Computed values

tetragonal Ga1 Pd1 Zr2 (space group P4/mmm) | r2SCAN+SOC | D(E) averaged from about 0.2 eV below to about 0.2 eV above E_F: 0.670 states/eV per atom
MgPd2Zn (space group P4/mmm), (110) surface, 6.2 Å film | r2SCAN (remark: doubtful) | D(E) averaged from about 0.2 eV below to about 0.2 eV above E_F: 0.379 states/eV per atom
Mg4Co (space group C2/c), (001) surface, 11.7 Å film | rMS-RPBEl | D(E) averaged from about 0.2 eV below to about 0.2 eV above E_F: 0.502 states/eV per atom | spin polarization near E_F: -6.59 % | maximum spin magnetic moment on a single atom: 1.210 Bohr magnetons
Ir7Rh3 (space group C2/m), (010) surface, 5.7 Å film | r2SCAN | D(E) averaged from about 0.2 eV below to about 0.2 eV above E_F: 1.315 states/eV per atom
orthorhombic Al1 Ti4 (space group Imma), (1 0 0) face, 4.4 Å thick | HSE06 | D(E) averaged from about 0.2 eV below to about 0.2 eV above E_F: 1.306 states/eV per atom
Ti3TaW4 (space group Cmm2), (100) surface, 6.3 Å film | HSE06 | D(E) averaged from about 0.2 eV below to about 0.2 eV above E_F: 0.835 states/eV per atom
monoclinic C1 Ge3 Si1 (space group Cm) | PBEsol | D(E) averaged from about 0.2 eV below to about 0.2 eV above E_F: 0.064 states/eV per atom
tetragonal Ge2 Ru2 Yb1 (space group I4/mmm), (1 0 0) face, 4.2 Å thick | r2SCAN (remark: doubtful: the average over energy may be far from the value at the Fermi level itself, and can even change the other way) | D(E) averaged from about 0.2 eV below to about 0.2 eV above E_F: 2.003 states/eV per atom
3R-CaGe2 (space group R-3m), (11-20) face, 9.9 Å thick | rMS-RPBEl | D(E) averaged from about 0.2 eV below to about 0.2 eV above E_F: 0.528 states/eV per atom
orthorhombic Ge3 Y2 (space group Immm), (0 0 1) face, 8.3 Å thick | r2SCAN+SOC | D(E) averaged from about 0.2 eV below to about 0.2 eV above E_F: 0.567 states/eV per atom
orthorhombic Pt1 Rh1 W1 (space group Imm2) | r2SCAN+SOC | D(E) averaged from about 0.2 eV below to about 0.2 eV above E_F: 0.574 states/eV per atom | Fermi-surface average of v_F: 5.738 10⁵ m/s
Au6 Ba1 Sr2, (10-10)-oriented film, thickness ≈ 7 Å, indexed as {11-20} in the underlying hexagonal cell | WC | D(E) averaged from about 0.2 eV below to about 0.2 eV above E_F: 0.265 states/eV per atom